Computed values

monoclinic ZnSi2PN5 (Cm) / r²SCAN / shear modulus of elasticity: 101 GPa / Young's modulus E: 256 GPa
NiAlO2 (P21/m) / r2SCAN+U / shear modulus of elasticity: 90 GPa / Young's modulus E: 232 GPa
orthorhombic Al5Sb3Te3 (Pmm2) / r2SCAN+rVV10 / shear modulus of elasticity: 23 GPa / Young's modulus E: 59 GPa
triclinic Al11O15N (P1) / r2SCAN+rVV10 / shear modulus of elasticity: 128 GPa / Young's modulus E: 323 GPa
tetragonal CoNiGa8 (P4/mmm) / r²SCAN / shear modulus of elasticity: 17 GPa / Young's modulus E: 47 GPa
orthorhombic ScAl14N15 (Cmc21) / r²SCAN / shear modulus of elasticity: 122 GPa / Young's modulus E: 306 GPa
hexagonal LiVMo2Se6 (P63/mcm) / r²SCAN / shear modulus of elasticity: 29 GPa / Young's modulus E: 72 GPa
orthorhombic LaTe2S (Cmcm) / r2SCAN+rVV10 / shear modulus of elasticity: 27 GPa / Young's modulus E: 68 GPa
hexagonal CuZn (P-6m2) / r2SCAN+rVV10 / shear modulus of elasticity: 46 GPa / Young's modulus E: 123 GPa [expt.: CuZn (Pm-3m): shear modulus = 36.9 GPa (298 K, Hill average of single-crystal elastic constants, ultrasonic); CuZn (bcc): Young's modulus = 98.067 GPa (polycrystal)]
rhombohedral ZnBe4Te5 (R3m) / r²SCAN / shear modulus of elasticity: 37 GPa / Young's modulus E: 92 GPa
1T-Li2NiO2 / r2SCAN+U / shear modulus of elasticity: 83 GPa / Young's modulus E: 206 GPa
wurtzite manganous sulfide / r2SCAN+rVV10 / shear modulus of elasticity: 17 GPa / Young's modulus E: 45 GPa
monoclinic Mg3TeSe2 (Cc) / r2SCAN+rVV10 / shear modulus of elasticity: 16 GPa / Young's modulus E: 42 GPa
cubic Mg3NiO4 (Pm-3m) / r2SCAN+U+rVV10 / shear modulus of elasticity: 131 GPa / Young's modulus E: 316 GPa
CsPt2SnGe (I4mm) / GGA-PBEsol / shear modulus of elasticity: 25 GPa / Young's modulus E: 62 GPa
tetragonal Li3In2GaTe6 (I-42d) / r²SCAN / shear modulus of elasticity: 13 GPa / Young's modulus E: 33 GPa